Simulation summary

At the GW (G0W0@r2SCAN) level, copper zinc tin sulphide (Fmm2) shows a calculated E_gap of 0.6 eV. According to HSE06+D3(BJ), ordered Ti0.75Zr0.25S2 (R-3m) has a calculated E_gap of 0.8 eV. At the HSE06 level, Ag2CuAu9 (C2/m) shows a calculated E_gap of 0.0 eV. At the HSE06 level, CsO2Cl (Cmcm) ((100) in-plane biaxial strain of +1.5%) shows a calculated E_gap of 4.4 eV.